splitting of chemisorbed CH$_{3}$C(CH$_{3}$)N into adsorbed CH$_{3}$C(CH$_{2}$)N and a hydrogen adatom on Si-terminated NiSi$_{2}$(111) / harmonic transition-state theory on r²SCAN+rVV10//rev-vdW-DF2 (remark: the same calculation in rev-vdW-DF2 missed its lab check on barriers) / log10(k$_{f}$/s⁻¹) at 200 °C: 0.2 / log10(k$_{f}$/s⁻¹) at 300 °C: 2.2 / log10(k$_{f}$/s⁻¹) at 400 °C: 3.6 / lg(k$_{rev}$/s⁻¹) at 300 °C, site-normalised, unit coverages: 2.0
clean Si(100)-p(2×2) surface with asymmetric dimers, O atom (bonded to H and C) of intact adsorbed hexafluoroacetylacetone (enol), 0.85 nm⁻² coverage / r²SCAN ΔSCF on r²SCAN+rVV10 geometries (remark: its lab check passed, but had no case like this) / O 1s XPS peak position on a binding-energy scale zeroed at the adsorbate-free surface's vacuum level and calibrated with one measured line: 537.91 eV
the aqueous cleavage of the Sn-O bond of Sn(OH)3-OZn(OH)(H2O)2 (a cluster model of an oxide of In, Ga, Zn or Sn, such as IGZO or ITO) by HF with H3O⁺, 3 further explicit waters, etchant at 1 mol/L, its parts already together, a path on which the metal first binds the new group / LC-ωPBE-D3(BJ)/SMD//B3LYP-D4 (remark: this method missed its lab check; includes the metal's uptake of water; the metal may hold too few waters; forms with a further bridge, which can be much lower, were left out) / Gibbs free energy of association of the separated reactants into the reactant complex at 25 °C: -129.5 kJ/mol / free energy of the Sn–F bond-forming transition state TS1 relative to the isolated reactants at 25 °C: -112.6 kJ/mol / G(first intermediate) − G(separated reactants) at 25 °C (intermediate with the bond intact and a new non-water group on the metal): -174.2 kJ/mol / TS2 free energy vs. free reactants (2 H transfers, 25 °C): -138.5 kJ/mol / Gibbs free energy of the second intermediate (bond intact, new non-water ligand on the metal) relative to the separated reactants at 25 °C: -137.4 kJ/mol / free energy of the product complex with respect to the isolated reactants at 25 °C: -150.9 kJ/mol
a-HfO$_{2}$ with an OH site density of 6.7 sites/nm², 1,2-ethanedithiol adsorbed, A = 1.19 nm² per cell / HSE06-D3(BJ)//r²SCAN+rVV10 (remark: not checked against measurements; one patch of a glass that a learned potential made) / molecular adsorption energy (negative if bound): -1.38 eV
4H-carborundum, carbon-site gold, lattice site of multiplicity 2 and Wyckoff letter b, bonded to 4 Si, bond lengths averaging 1.88 Å / r²SCAN (remark: this charge state isn't settled) / shortest Au–Si separation, defect charge +1: 2.23 angstrom / off-center distance of the Au dopant, charge state +1: 0.18 angstrom / shortest Au–Si separation, defect charge -1: 2.21 angstrom / off-center distance of the Au dopant, charge state -1: 0.11 angstrom
amorphous Si3N4 with 4.3 NH2 and 4.3 NH per nm², reaction N-H* + Ru(EtCp)2 → N-Ru(EtCp)* + EtCpH (Ru(EtCp)2 = bis(ethylcyclopentadienyl)ruthenium) at a full inhibitor layer of butanal (bound by butanal → C4H8O*; 0.9 per nm²), 1.16 nm² cell, gas at 10 Pa / transition-state theory on optB88-vdW//r²SCAN+rVV10 (remark: not checked against measurements; its edge-sharing tetrahedra may be unusually reactive; one patch of a glass that a learned potential made; the slab has a lower form; with estimated vibrations) / log₁₀ of the net reaction rate per surface site (s⁻¹) at 150 °C, side reactions ignored: -14.4 / log₁₀ of the net reaction rate per surface site (s⁻¹) at 250 °C, side reactions ignored: -11.6 / log₁₀ of the net reaction rate per surface site (s⁻¹) at 350 °C, side reactions ignored: -10.0
Si–Si bond scission in Si(OH)$_{3}$-SiH$_{3}$ (Si cluster model) by aqueous F⁻ in the presence of NH$_{4}$⁺, associative route in 1 M pre-associated etchant with 3 extra explicit solvent waters / B3LYP-D4/C-PCM (remark: this method missed its lab check) / Gibbs free energy rise ΔG (25 °C, between the two barrier-defining points of ωB97M-V): 75.8 kJ/mol
P at the Σ17 (410)[001] symmetric tilt grain boundary in fcc Cu, one solute atom per 0.79 nm² / RPBE (remark: only its sign in r2SCAN was checked against measurements) / Δ(2γ_int) per solute atom in the Rice-Wang model, solute in the as-cleaved position (negative = embrittling): -0.65 eV
pristine Cu$_{2}$O(111), ordered monolayer of the carboxylic acid C5H10O2 (R-COOH → RCOO* + H*, R = butyl, H* on a surface anion), molecular coverage 3.23 nm⁻², 1 per periodic cell / BEEF-vdW on rev-vdW-DF2 geometries (remark: this kind of calculation missed its lab check; such changes were mostly too negative; a non-stoichiometric surface may be more stable; includes a rearrangement of the surface) / surface-dipole contribution to the work function change on coating (vacuum-level step, no band bending): -0.64 eV
Si-for-Al substitution at the coincidence-type interphase boundary between (111)-oriented Al$_{3}$Sc and (0001)-oriented Ti, areal solute density 1/0.87 nm⁻², commensurate 1:4 surface cells, θ = 0°, ε(Ti) = -1.6%, -1.6% / r²SCAN (remark: this method missed its lab check; an idealized interface, with no sites tried inside the Ti; a lower structure may exist; a lower, rearranged form isn't counted; the conductor would break within itself first) / change in ideal work of separation per segregant atom, Rice-Wang thermodynamic model, segregant on the Ti fracture surface (negative if embrittling): 0.97 eV / ΔW$_{sep}$ (solute on the Ti fracture surface): 0.18 J/m²
bare Re(0001), etch step CH3Cl(g) → CH3 (on 3 Re) + Cl (on 3 Re) (CH3Cl breaking its C-Cl bond), 1.05 nm² cell / r²SCAN+rVV10 (remark: not checked against measurements) / adsorption energy of the unreacted molecule (negative = exothermic): -0.72 eV / E(product) − E(separated reactants): -3.11 eV
InGaZnO4 in P2/m, interstitial O, with its cations ordered, net spin 1 μB at charge -1 and 0 μB at charge -2 / r²SCAN (remark: one charge is never the lowest (negative U); such energies were too low in their lab check) / Franck-Condon photoionization energy for electron release from charge -2: 1.28 eV / vertical luminescence energy for valence-band hole capture, initial defect charge -2: 0.51 eV